Simulation summary

1. In2GaAlN4 (space group I-4), Cd substituting for In (site 1 of 2), 25% Cd: BLYP total magnetization of the cell 1 Bohr magnetons, largest single-site spin moment (m_max) 0.216 Bohr magnetons
2. Hg3Zn5S8 (space group Pm), neutral Hg vacancy (site 3 of 3), 32-atom cell: r2SCAN+rVV10 (remark: doubtful: the moment doesn't fit the electron count, so bands are partly filled on this k-mesh) total magnetization of the cell 1.171 Bohr magnetons, largest single-site spin moment (m_max) 0.208 Bohr magnetons
3. NiTl₂OsO₆ (space group Fm-3m), In substituting for Ni, 1 of 4 replaced: r2SCAN+rVV10 (remark: not the ground state) total magnetization of the cell 7 Bohr magnetons, largest single-site spin moment (m_max) 1.753 Bohr magnetons
4. AlVO₄ (space group Pnc2), N substituting for O (next to 2 Al and 1 V), 1 of 16 replaced: PBEsol total magnetization of the cell 1 Bohr magnetons, largest single-site spin moment (m_max) 0.583 Bohr magnetons